Computed values

1. YSc2Zn3 intermetallic (P4/mmm, no. 123): DFT (r2SCAN) C_abs/V of a small sphere in water (400–700 nm) 16 μm²/μm³, C_abs/V of a small sphere in water (700–1350 nm) 6.8 μm²/μm³
2. lanthanum platinum silicide (La2Pt5Si) (Imm2, no. 44): DFT (r2SCAN) C_abs/V of a small sphere in water (400–700 nm) 17 μm²/μm³, C_abs/V of a small sphere in water (700–1350 nm) 4.7 μm²/μm³
3. Ta2Ni3Ge (P63/mmc): DFT (r2SCAN) C_abs/V of a small sphere in water (400–700 nm) 13 μm²/μm³, C_abs/V of a small sphere in water (700–1350 nm) 3.9 μm²/μm³
4. Cu2AgAu9 intermetallic (P4/mmm, no. 123): DFT (r2SCAN) C_abs/V of a small sphere in water (400–700 nm) 31 μm²/μm³, C_abs/V of a small sphere in water (700–1350 nm) 0.88 μm²/μm³
5. Li6Pt2Cu intermetallic (R-3m, no. 166): DFT (r2SCAN) C_abs/V of a small sphere in water (400–700 nm) 18 μm²/μm³, C_abs/V of a small sphere in water (700–1350 nm) 8.8 μm²/μm³
6. CuZn5 (Cm): DFT (r2SCAN) C_abs/V of a small sphere in water (400–700 nm) 6.8 μm²/μm³, C_abs/V of a small sphere in water (700–1350 nm) 4.8 μm²/μm³
7. YScGa4 intermetallic (Immm, no. 71): DFT (r2SCAN) C_abs/V of a small sphere in water (400–700 nm) 13 μm²/μm³, C_abs/V of a small sphere in water (700–1350 nm) 6.4 μm²/μm³
8. Ta2Ir2Au intermetallic (P4/mbm, no. 127): DFT (r2SCAN) C_abs/V of a small sphere in water (400–700 nm) 11 μm²/μm³, C_abs/V of a small sphere in water (700–1350 nm) 5.8 μm²/μm³
9. Mg3Cu2 intermetallic (P4/mbm, no. 127): DFT (r2SCAN) C_abs/V of a small sphere in water (400–700 nm) 9.6 μm²/μm³, C_abs/V of a small sphere in water (700–1350 nm) 1.4 μm²/μm³
10. La3Cu3In intermetallic (Cmcm, no. 63): DFT (r2SCAN) C_abs/V of a small sphere in water (400–700 nm) 24 μm²/μm³, C_abs/V of a small sphere in water (700–1350 nm) 4.5 μm²/μm³
11. ScZrAg intermetallic (Cmcm, no. 63): DFT (r2SCAN) C_abs/V of a small sphere in water (400–700 nm) 16 μm²/μm³, C_abs/V of a small sphere in water (700–1350 nm) 4.8 μm²/μm³
12. Mg5PdAu6 intermetallic (Immm, no. 71): DFT (r2SCAN) C_abs/V of a small sphere in water (400–700 nm) 16 μm²/μm³, C_abs/V of a small sphere in water (700–1350 nm) 2.4 μm²/μm³
13. HfNbMo4 intermetallic (Cmmm, no. 65): DFT (r2SCAN) C_abs/V of a small sphere in water (400–700 nm) 9.4 μm²/μm³, C_abs/V of a small sphere in water (700–1350 nm) 3.8 μm²/μm³
14. ZrRh6In5 intermetallic (Cmmm, no. 65): DFT (r2SCAN) C_abs/V of a small sphere in water (400–700 nm) 14 μm²/μm³, C_abs/V of a small sphere in water (700–1350 nm) 5.4 μm²/μm³
15. ZrCuZn intermetallic (P-62m, no. 189): DFT (r2SCAN) C_abs/V of a small sphere in water (400–700 nm) 17 μm²/μm³, C_abs/V of a small sphere in water (700–1350 nm) 4.3 μm²/μm³
16. ThSc2 intermetallic (R-3m, no. 166): DFT (r2SCAN) C_abs/V of a small sphere in water (400–700 nm) 12 μm²/μm³, C_abs/V of a small sphere in water (700–1350 nm) 4.0 μm²/μm³
17. silver platinum selenide (AgPtSe4) (Imma, no. 74): r2SCAN+rVV10 C_abs/V of a small sphere in water (400–700 nm) 13 μm²/μm³, C_abs/V of a small sphere in water (700–1350 nm) 3.2 μm²/μm³
18. ScRhAl5 (P4/mmm): DFT (r2SCAN) C_abs/V of a small sphere in water (400–700 nm) 15 μm²/μm³, C_abs/V of a small sphere in water (700–1350 nm) 6.0 μm²/μm³
19. Zr2TaRu intermetallic (Imm2, no. 44): DFT (r2SCAN) C_abs/V of a small sphere in water (400–700 nm) 11 μm²/μm³, C_abs/V of a small sphere in water (700–1350 nm) 3.8 μm²/μm³
20. lanthanum silver nitride (La4AgN) (Pmmn, no. 59): DFT (r2SCAN) C_abs/V of a small sphere in water (400–700 nm) 30 μm²/μm³, C_abs/V of a small sphere in water (700–1350 nm) 7.4 μm²/μm³
21. Sr3Cu2Zn4 intermetallic (P-6m2, no. 187): DFT (r2SCAN) C_abs/V of a small sphere in water (400–700 nm) 29 μm²/μm³, C_abs/V of a small sphere in water (700–1350 nm) 6.7 μm²/μm³
22. La3Se2S (Immm, no. 71): r2SCAN+rVV10 C_abs/V of a small sphere in water (400–700 nm) 39 μm²/μm³, C_abs/V of a small sphere in water (700–1350 nm) 16 μm²/μm³
23. Ho3Pt4 intermetallic (R-3, no. 148): DFT (r2SCAN) C_abs/V of a small sphere in water (400–700 nm) 16 μm²/μm³, C_abs/V of a small sphere in water (700–1350 nm) 4.7 μm²/μm³
24. NiPd5Al6 intermetallic (Immm, no. 71): DFT (r2SCAN) C_abs/V of a small sphere in water (400–700 nm) 30 μm²/μm³, C_abs/V of a small sphere in water (700–1350 nm) 2.1 μm²/μm³